Crystal, Space group, Theory, Result
NaSrSb, F-43m, PET-MAD-S 1.6 (machine-learned potential), G_VRH 14.59 GPa; Hill-averaged Young's modulus 36.91 GPa; elastic modulus C11 49.08 GPa; elastic modulus C12 14.75 GPa; elastic modulus C44 13.08 GPa; maximum zone-centre vibrational frequency of the computational cell 144.8 cm^-1
Ba2Sr3Pt, Immm, MACE-MPA-0 (machine-learned potential), "G_VRH 8.49 GPa; Hill-averaged Young's modulus 21.43 GPa; maximum zone-centre vibrational frequency of the computational cell 136.6 cm^-1; Hill-averaged Poisson ratio 0.261; speed of sound (longitudinal, polycrystalline) 2.540 km/s; polycrystalline transverse sound velocity 1.444 km/s"